Simulation summary

Crystal & Symmetry & Case & Method & Result \\
\hline
magnesium beryllium telluride MgBe13Te14 & P3 & temperature: 300 & r²SCAN & lattice thermal conductivity along [001] at 300 K obtained by solving the BTE with r2SCAN force constants 31.26 W/(m·K) \\
intermetallic Sc3Pt8In19 & P63/mmc & - & r²SCAN & magnetic moment 0.00 μ_B/atom \\
MgTi2WN4 & P63/mmc & - & r²SCAN & spectral width of the hyperbolic region 0.00 eV; C* (CIE L*C*h) 9; perceptual lightness L* 58; a* value 9; b* (yellowness/blueness) 1; lowest plasma energy Ep over electric-field directions 0.80 eV \\
Zr2BN & Cmcm & spin-orbit: if heavy & r²SCAN & r2SCAN resistivity of a square wire of width 8 nm at 300 K, including any spin-orbit correction 41.4 μΩ·cm \\
thallium copper sulfide TlCu3S2 & P-3m1 & temperature: 900, bands: hse06, carriers: holes, doping: 19 & AMSET without the carriers' screening of phonons (r2SCAN's bands fitted to HSE06's, with spin-orbit coupling) & hole mobility at 900 K (AMSET) 3 cm²/(V s); hole drift mobility along the second-best axis at T = 900 K from AMSET 4 cm²/(V s); polar optical phonon (POP) fraction of intrinsic hole scattering at 900 K 98 %; intrinsic hole–polar-phonon scattering rate at 900 K 622.0 per ps; AMSET-calculated mobility at 900 K for a hole concentration of 10¹⁹ cm⁻³ 3 cm²/(V s); p-type conductivity at p = 10¹⁹ cm⁻³ and 900 K (AMSET) 4 S/cm \\
tantalum vanadium oxide Ta2V4O9 & P-3c1 & - & r2SCAN+U & site magnetic moment (max.) 2.04 μB; magnetization 0.00 T; FM stabilisation energy against the most favourable competing order -208 meV per magnetic atom \\
Ba4MgTiNb2O12 & R-3m & - & r²SCAN & K0 151 GPa \\
BaAg & Cmcm & - & r2SCAN+rVV10 & magnetic moment 0.00 μ_B/atom \\
W4Re2CN & P-6m2 & - & r²SCAN & cell volume per atom 12.9 Å³ per atom \\
magnesium tin telluride MgSn4Te5 & I4/m & (110) surface plane & r2SCAN+rVV10 & surface energy per unit area 0.39 J m-2 \\
Ba4CuGaN4 & Cmmm & (100) surface & r2SCAN+rVV10 & surface energy per unit area 0.54 J m-2 \\
InGaAsP & R3m & - & r2SCAN+rVV10 & density 5.02 g/cm3; formation energy with respect to competing phases 88 meV atom⁻¹; cohesive energy 3.42 eV atom⁻¹ \\
ZnSb2O4 & P42/mbc & temperature: 300 & Boltzmann equation in r2SCAN & orientation-averaged phonon thermal conductivity at 300 K from r²SCAN Boltzmann transport calculations 1.96 W/(m·K); lattice thermal conductivity along the least conductive direction at 300 K (BTE, r2SCAN) 1.55 W/(m·K); κL,max/κL,min at 300 K (r2SCAN, BTE) 1.78; r2SCAN Boltzmann-equation mean phonon linewidth relative to frequency at 300 K 3.30 %; ratio of coherence conductivity κc to total lattice thermal conductivity κL at 300 K (BTE with the r2SCAN functional) 19.00 % \\
calcium cobalt oxide CaCo5O10 & Cc & - & r2SCAN+U & theoretical electronic band gap 1.39 eV \\
Na4SnGeBr2Cl6 & Cm & - & r2SCAN+rVV10 & heat of formation -1.57 eV atom⁻¹ \\
LiAuGe2Cl6(11-20) slab & R-3 & - & r²SCAN & surface energy per unit area 0.03 J m-2 \\